At the HISS level, near-interfacial V_O in model 2 of an amorphous SiO2/InGaZnO4 bilayer, both layers amorphous (5.2 Å into the amorphous InGaZnO4 from interface 1, at a site bonded to 1 Ga + 1 In + 2 Zn) (remark: one site in one model; the glass itself may hold the carrier; a nearby site is lower; a lower state of another sort isn't counted; not converged with the cell's size; a lower structure may be missing; the same calculation in HSE06 missed its lab check) shows a thermodynamic charge-state transition energy (+2/0) measured from the valence band top of amorphous InGaZnO4 of 3.15 eV.